| Compound | Space group | Case | Functional | Remark | Result |
|---|---|---|---|---|---|
| Au$_4$C$_3$ | R-3m, rhombohedral | P = 5 GPa | DFT-PBE | - | average volume per atom 14.3 Å3/atom |
| HfMoS$_3$Te | P3m1, trigonal | +1% equibiaxial strain in (0001) | rev-vdW-DF2 | - | average DOS within approximately ±0.2 eV of the Fermi level 0.274 states/eV per atom; energy difference ΔE with respect to the unstrained lattice 2.681 meV per atom; average in-plane normal stress (+ tensile, − compressive) 2.022 GPa |
| MoNbTi$_2$O$_8$ | C2/m, monoclinic | -3% (010) biaxial strain, out-of-plane dimension fixed | DFT-PBEsol | - | average DOS within approximately ±0.4 eV of the Fermi level 0.441 states/eV per atom; DOS spin polarization near E$_F$ 16.02 %; maximum local spin moment 1.070 μ_B; energy difference ΔE with respect to the unstrained lattice 36.86 meV per atom; average in-plane normal stress (+ tensile, − compressive) -18.85 GPa |
| ZrMoN$_2$ | P-6m2, hexagonal | - | optB88-vdW | - | average DOS within approximately ±0.2 eV of the Fermi level 0.500 states/eV per atom; avg. Fermi velocity v$_F$ 2.425 10⁵ m/s |
| HgBe$_3$S$_2$Se$_2$ | Pmm2, orthorhombic | - | DFT-PBEsol | doubtful | hole effective mass (harmonic mean over directions) 0.635 mₑ |
| InScO$_3$ | P3m1, trigonal | - | mBJ | doubtful | hole effective mass (harmonic mean over directions) 1.583 mₑ |
| TiSi$_3$C$_4$ | P-4m2, tetragonal | - | DFT-PBEsol | - | ΔH$_f$ -0.15 eV/atom |
| CdNi$_2$Br$_6$ | - | ultrathin sheet, uniaxially strained in-plane by +2%, normal to a shortest lattice vector | PBE+U | - | maximum local spin moment 1.598 μ_B |